DFT results

## vacuum-separated HfO2 (111) slab containing 5 cation layers and constructed from the monoclinic structure (space group P21/c), in-plane lattice relaxed, with areas as cut, bare
one-shot HSE06 on r²SCAN+rVV10 orbitals and geometries results
remark: this method missed its lab check; the k-mesh can miss a band edge
ionisation energy (from the bulk band edge, mean of both faces): 8.08 eV